Computed values

Formula & Case & Method & Remark & Most stable charge state for E_F at the valence band maximum of monolayer WSe2 [e] & Equilibrium charge state (E_F at the 1L-WSe2 CBM) [e] \\
\hline
near-interfacial H_i defect in the a-HfO2/single-layer WSe2 heterostructure & 0.4 Å into the monolayer WSe2 from interface 1, bonded to 1 O at charge +1, bonded to 1 Hf at charge -1 & HISS & one site in one model; shallow levels aren't counted; its depth differs with its charge & 1 & -1 \\